Computed values

r2SCAN+rVV10 run on Rb2UO4 (space group I4/mmm) finished: density = 6.02 g/cc, E_coh = 5.60 eV atom⁻¹
r2SCAN+rVV10 run on In1 Ta8 Te1 (space group Cmcm, No. 63) finished: V/N = 20 Å³ per atom
HSE06 (on a learned potential's structures, which DFT didn't relax again where its forces were small, with any size correction from that potential's own relaxations, and in HSE06's lattice) run on rhombohedral lanthanum gallium oxide (space group R-3c, No. 167), ion: H, by: interstitial, directions: 3 finished: HSE06-calculated migration energy E_m for 3D diffusion of H_i = 0.30 eV
DFT-r2SCAN run on Ge3 Hf1 Zr4 (space group I4/mcm, No. 140) finished: minimum plasma frequency over all directions = 1.80 eV, plasma frequency maximized over polarization directions = 3.31 eV, plasma frequency for light polarized along a = 1.80 eV, ω_p (E ∥ b) = 1.80 eV, c-axis plasma frequency = 3.31 eV, root mean square Fermi velocity = 2.96 10⁵ m/s